First-principles data

When gaseous SnF2(NH2) (name: amidodifluorotin) is calculated with ωB97M-V//ωB97X-D3(BJ), the Sn 5s share of the orbital emptied by vertical ionization is 33 %, the N 2p share of the orbital emptied by vertical ionization is 26 %, the Sn 5p share of the orbital emptied by vertical ionization is 21 %, the F 2p share of the orbital emptied by vertical ionization is 15 %, the share of the orbital emptied by vertical ionization that lies outside the free atoms' occupied shells is 4 % and the root-mean-square radius of the orbital emptied by vertical ionization is 1.8 Å.